formula & space group & method & speed of sound (longitudinal, polycrystalline) [km s⁻¹] & transverse wave speed c_T in a polycrystalline solid [km s⁻¹] & θ_D^el [K] \\
\hline
PdYP & F-43m, cubic & PET-OMAD-S+D3(BJ) (machine-learned potential) & 5.146 & 2.508 & 314.3 \\
TlNi5 & Cmmm, orthorhombic & GGA-PBEsol & 4.898 & 2.400 & 350.0 \\
Ni5Fe & Cmmm, orthorhombic & GGA-PBEsol & 6.378 & 3.465 & 525.3 \\
Ir4Zr3HfAs4 & P-43m, cubic & AM05 & 4.844 & 2.439 & 306.9 \\
W4InAlCu2O16 & C2, monoclinic & HSEsol & 5.202 & 2.668 & 401.0 \\
Cd3Be2STe4 & Imm2, orthorhombic & HSE12s & 3.867 & 2.086 & 230.1 \\
PdPtHfMg & F-43m, cubic & SevenNet-l3i5 (machine-learned potential) & 3.825 & 1.435 & 187.7 \\
AlGa3InAs2Sb3 & Cm, monoclinic & GGA-PBEsol & 4.263 & 2.420 & 266.5 \\
Sn2PtPd5 & I4/mmm, tetragonal & GGA-PBEsol & 4.702 & 2.348 & 313.0 \\
Co4PtSc & F-43m, cubic & SevenNet-l3i5 (machine-learned potential) & 5.037 & 2.490 & 351.0 \\
Cd3MgS3Se & Cm, monoclinic & GGA-PBEsol & 4.214 & 1.924 & 220.8 \\
Ca6AlPbO2 & Fm-3m & SG4 & 5.098 & 2.939 & 345.6 \\